one adsorbed Ni atom on a (100)-oriented Cu substrate compressed by 1.5% along both in-plane directions
functional: r2SCAN+rVV10
nearest Cu neighbor distance in the transition-state geometry of the most favorable hop: 2.28 Å
adatom z coordinate at the saddle point of the easiest hop, with the clean surface's topmost atom at z = 0: 1.82 Å
Bader charge at the transition state of the lowest-barrier hop: 0.07 e
magnitude of the adatom's Hirshfeld magnetic moment (spin only) at the easiest hop's transition state: 1.11 μB